Within DFT-r2SCAN, Sn2BiSbTe5 (P1) is found to have an E_form of -0.19 eV per atom.
In2Al2SbAs3 (Cmmm) was studied in PET-MAD-S 1.6 (machine-learned potential), where its E_form equals -0.10 eV per atom.
Within DFT-HSE06, AuZn5 (Amm2) (remark: doubtful: it includes the strain energy of another functional's geometry) is found to have an E_form of -0.09 eV per atom.
Ru5Al6 (Immm) was studied in r²SCAN+rVV10, where its E_form equals -0.61 eV per atom.
Within rVV10, C6H9N3S2 (P2_1) (remark: doubtful: the cell isn't fully relaxed) is found to have an E_form of -0.11 eV per atom.
Within vdW-DF-cx, YTiNbIr2 (I-4m2) (remark: doubtful: it includes the strain energy of another functional's geometry) is found to have an E_form of -0.66 eV per atom.
Within HSE06+D3(BJ), C23H11F5Te2S2 (P-1) is found to have an E_form of -0.12 eV per atom.
Within DFT-PBEsol, Mn2PdNiSb2 (R3m) is found to have an E_form of -0.18 eV per atom.
Within DFT-PBEsol, ordered SnSe0.8Te0.2 (Immm) is found to have an E_form of -0.40 eV per atom.
ordered Cs0.5Na2Li0.5Bi (P3m1) was studied in optPBE-vdW (remark: doubtful: it includes the strain energy of another functional's geometry), where its E_form equals -0.39 eV per atom.
1T-Gd2CCl2 was studied in HSE06+D3(BJ) (remark: doubtful: it includes the strain energy of another functional's geometry), where its E_form equals -1.67 eV per atom.
Na3NO3Se (R3c) was studied in vdW-DF-cx (remark: doubtful: it includes the strain energy of another functional's geometry), where its E_form equals -0.89 eV per atom.
α-Bi2SeO5 (Aem2) was studied in rVV10, where its E_form equals -1.27 eV per atom. As measured, it has a formation enthalpy of -902.5 kJ/mol (298.15 K, determinations scatter widely, none recommended, solution calorimetry).
Within DFT (LDA), Sc3NiZn2 (P4/mmm) is found to have an E_form of -0.41 eV per atom.
Within rev-vdW-DF2, C3Te2 (Cmce) is found to have an E_form of 1.08 eV per atom.
Pb2SnCd2Te5 (R3m) was studied in DFT-PBEsol, where its E_form equals -0.31 eV per atom.
Mo3S2Te4 (P3m1) was studied in rev-vdW-DF2, where its E_form equals -0.30 eV per atom.
Cu3AgO4 (Cmmm) was studied in DFT-r2SCAN, where its E_form equals -0.55 eV per atom.
Within WC, InAlPAs (P3m1) is found to have an E_form of -0.34 eV per atom.
HfNb3C3Si (R3m) was studied in DFT-r2SCAN, where its E_form equals -0.70 eV per atom.
Within DFT (LDA), ordered Ga0.5Al0.5As0.5Sb0.5 (P2/m) (remark: doubtful: it includes the strain energy of another functional's geometry) is found to have an E_form of -0.04 eV per atom.
Within optPBE-vdW, Cu8In3Sn (R3m) is found to have an E_form of 0.03 eV per atom.
Within rev-vdW-DF2, TaMoS4 (P-6m2) is found to have an E_form of -1.10 eV per atom.
Hg2Ge2SeO (P2_1/m) was studied in DFT (LDA) (remark: doubtful: it includes the strain energy of another functional's geometry), where its E_form equals -0.34 eV per atom.
Within DFT (LDA), Tl2TiFCl4 (P4/mmm) (remark: doubtful: it includes the strain energy of another functional's geometry) is found to have an E_form of -1.85 eV per atom.
ZrAu3 (Pmmn) was studied in r²SCAN+SOC, where its E_form equals -0.58 eV per atom.
Th3P4-type La3S4 was studied in DFT (LDA) (remark: doubtful: it includes the strain energy of another functional's geometry), where its E_form equals -2.36 eV per atom. In the lab, it shows a formation enthalpy of -401 kcal/mol (298 K).
Rb3TaS4 (I-43m) was studied in DFT-PBEsol, where its E_form equals -1.23 eV per atom.
Within rVV10, ordered NbReS3.5Te0.5 (Pm) is found to have an E_form of -0.86 eV per atom.
Within vdW-DF-cx, Ca8Rh (Fm-3m) is found to have an E_form of -0.12 eV per atom.
Within DFT-r2SCAN, TiNb3Co7Cu (R3m) (remark: doubtful: it includes the strain energy of another functional's geometry) is found to have an E_form of -0.01 eV per atom.
Pd4PtSe (C2/m) was studied in DFT-r2SCAN, where its E_form equals -0.05 eV per atom.